First-principles data

[PET-OMat-S (machine-learned potential)] L12 Pt3Sn, -2% equibiaxial strain in (001): strain energy E_s = 10.27 meV/atom, mean in-plane stress σ_∥ (positive = tensile) = -5.345 GPa
[PBEsol] V2Rh2ZnIn (P4mm, No. 99): average volume per atom = 14.8 Å³/atom
[PET-OMAD-S (machine-learned potential)] RbKZn2As2 (P-3m1) (remark: without LO-TO splitting): maximum zone-center phonon frequency (no LO-TO splitting) = 240 1/cm
[PET-OMat-S (machine-learned potential)] CuAgB2S2Se2 (C2, No. 5), +1.6% equibiaxial strain in (010): average volume per atom = 16.9 Å³/atom